Simulation summary

## Ca1 Ir1 Si3 (I4mm, tetragonal)
PBEsol+U+SOC results
electronic DOS in a window of about ±0.2 eV centered on the Fermi energy: 0.384 states/eV per atom

## N2 Nb1 Y1 (R-3m, rhombohedral)
r²SCAN results
electronic DOS in a window of about ±0.2 eV centered on the Fermi energy: 0.365 states/eV per atom
avg. Fermi velocity vF: 5.356 10⁵ m/s
orientationally averaged unscreened plasma frequency: 5.369 eV
bare in-plane plasma frequency ωp,ab: 5.903 eV
c-axis Drude plasma frequency: 4.099 eV
(ρλ)_avg over directions: 10.92 10⁻¹⁶ Ω m²

## Ge1 Mo6 Si1 (Pm-3, cubic)
r²SCAN results
electronic DOS in a window of about ±0.2 eV centered on the Fermi energy: 0.473 states/eV per atom

## N1 Sc1 Zr1 (P-6m2, hexagonal), (11-20) plane strained biaxially by +1.5%
HSEsol results
electronic DOS in a window of about ±0.2 eV centered on the Fermi energy: 0.226 states/eV per atom
total energy per atom referenced to zero strain: 6.117 meV per atom
average in-plane stress (σxx + σyy)/2 (tensile > 0): 4.199 GPa

## Cu1 Hf1 Sc1 (I4mm, tetragonal)
TM results
electronic DOS in a window of about ±0.2 eV centered on the Fermi energy: 1.388 states/eV per atom
avg. Fermi velocity vF: 2.140 10⁵ m/s

## Ge1 La1 P1 Ru2 (I4mm, tetragonal), lattice parameters set to SrRu2GeP values
GGA-PBEsol results
electronic DOS in a window of about ±0.2 eV centered on the Fermi energy: 0.470 states/eV per atom
orientationally averaged unscreened plasma frequency: 3.888 eV
bare in-plane plasma frequency ωp,ab: 3.059 eV
c-axis Drude plasma frequency: 5.160 eV
(ρλ)_avg over directions: 15.87 10⁻¹⁶ Ω m²
ρλ perpendicular to the c-axis: 22.73 10⁻¹⁶ Ω m²

## Al1 Nb1 W1 (I4mm, tetragonal)
r2SCAN+SOC results
electronic DOS in a window of about ±0.2 eV centered on the Fermi energy: 0.415 states/eV per atom
avg. Fermi velocity vF: 3.960 10⁵ m/s

## MnAlTe (F-43m)
LDA+SOC results
remark: not the ground state
electronic DOS in a window of about ±0.2 eV centered on the Fermi energy: 1.111 states/eV per atom
maximum spin magnetic moment on a single atom: 3.423 μ_B
largest magnitude of the atomic orbital moment μL: 0.050 μ_B

## As1 Si1 Ta1 (P4/nmm, tetragonal)
HSE results
electronic DOS in a window of about ±0.2 eV centered on the Fermi energy: 0.237 states/eV per atom

## Fe3 Ga1 (Immm, orthorhombic)
HSE results
electronic DOS in a window of about ±0.2 eV centered on the Fermi energy: 0.356 states/eV per atom
spin polarization around the Fermi energy: -36.48 %
maximum spin magnetic moment on a single atom: 3.136 μ_B
observed: Fe3 Ga1 (Fm-3m): ordered moment 1.5 μB (for Fe, 298 K, site A)

## Al2 As1 Ga2 N3 (P3m1, trigonal), (0001) plane strained biaxially by +2%
r²SCAN results
electronic DOS in a window of about ±0.2 eV centered on the Fermi energy: 0.078 states/eV per atom
total energy per atom referenced to zero strain: 8.025 meV per atom
average in-plane stress (σxx + σyy)/2 (tensile > 0): 5.019 GPa

## Zr2MoPd (P4/mmm), on the lattice of Ta2MoPd
r²SCAN results
electronic DOS in a window of about ±0.2 eV centered on the Fermi energy: 0.545 states/eV per atom
avg. Fermi velocity vF: 3.860 10⁵ m/s
orientationally averaged unscreened plasma frequency: 4.461 eV
bare in-plane plasma frequency ωp,ab: 4.422 eV
c-axis Drude plasma frequency: 4.539 eV
(ρλ)_avg over directions: 13.38 10⁻¹⁶ Ω m²

## Sb1 Zr3 (Pmmn, orthorhombic)
HSE results
electronic DOS in a window of about ±0.2 eV centered on the Fermi energy: 0.730 states/eV per atom

## Ca2PtAu3 (R-3m)
r2SCAN+SOC results
electronic DOS in a window of about ±0.2 eV centered on the Fermi energy: 0.464 states/eV per atom

## Ag4 Al1 (Immm, orthorhombic), lattice parameters set to Mg4Al values
r²SCAN results
electronic DOS in a window of about ±0.2 eV centered on the Fermi energy: 0.308 states/eV per atom

## Mg1 Si1 Sr1 (P4_2/mmc, tetragonal)
rSCAN results
electronic DOS in a window of about ±0.2 eV centered on the Fermi energy: 0.143 states/eV per atom